Simulation summary

formula; space group; system; functional; remark; surface energy σ [J m⁻²]
RaPb₂TeSe₂(01-12) surface; #164; -; r2SCAN+rVV10; -; 0.3
RbZnH₂(221) surface; #127; -; r2SCAN+rVV10; -; 0.1
Zr₃W₂N₆(0001) surface; #166; -; r2SCAN meta-GGA; -; 0.1
NaLaTa₂O₇(100) surface; #74; -; DFT (PBEsol); -; 1.2
zinc-blende BP; F-43m; (331) surface; r2SCAN+rVV10; may be polar; 2.6
Hf₄AsN₄Te(001) surface; #47; -; r2SCAN meta-GGA; -; 0.6
Zr2N; I41/amd; (001) surface; DFT (PBEsol); -; 1.9
Ti₅N₄(001) surface; #87; -; r2SCAN meta-GGA; -; 1.6
PtTe4; C2/m; (100) surface; r2SCAN+rVV10; -; 0.4
ZrPtSi(111) surface; #216; -; r2SCAN meta-GGA; -; 1.9
Lu₂AgGa(331) surface; #225; -; r2SCAN meta-GGA; -; 1.3
Cu₄GaTi₃Ru₄O₂₄(010) surface; #71; -; r2SCAN meta-GGA; -; 0.5
Co₇Al₃(100) surface; #12; -; r2SCAN meta-GGA; -; 2.4
YAgS₂(01-12) surface; #166; -; r2SCAN meta-GGA; perhaps lowered by a distortion; 0.4
NiPtSi2; P21/m; (011) surface, no spin; r2SCAN meta-GGA; -; 1.5
La₆PdGa₂(10-10) surface; #189; -; r2SCAN meta-GGA; -; 0.9
Co₅Si(113) surface; #123; -; r2SCAN meta-GGA; -; 2.0
RbSc(CO₃)₂(10-17) surface; #148; -; r2SCAN meta-GGA; -; 0.4
Sn₂PBr(01-12) surface; #166; -; r2SCAN+rVV10; -; 0.3
CaSiAs₂(101) surface; #122; -; r2SCAN meta-GGA; perhaps lowered by a distortion; 0.7
Cs₂Li₂SiO₄(001) surface; #2; -; r2SCAN meta-GGA; -; 0.3
SrBe3O4; P-62c; (0001) surface; r2SCAN meta-GGA; -; 1.0
LiBa₂YH₄O₂(101) surface; #139; -; r2SCAN meta-GGA; -; 0.3
Zr₂Si(111) surface; #140; -; r2SCAN+rVV10; -; 2.4
In4ZrS8; R3m; (11-20) surface; r2SCAN+rVV10; -; 0.6
ScTaN₂(10-11) surface; #194; -; r2SCAN meta-GGA; -; 2.6
YbSc4O6; Cmcm; (130) surface; DFT (PBEsol); -; 1.1
FeCo₃Ga₄(110) surface; #229; -; r2SCAN meta-GGA; -; 1.6
CsC₈Te(001) surface; #2; -; r2SCAN+rVV10; -; 0.1
Ta₅W₄C₁₀(1-14) surface; #2; -; r2SCAN meta-GGA; -; 1.6
SrV₂O₅(301) surface; #59; -; r2SCAN meta-GGA; -; 1.0
InAl(BO3)2; R-3; (01-12) surface; r2SCAN meta-GGA; -; 1.2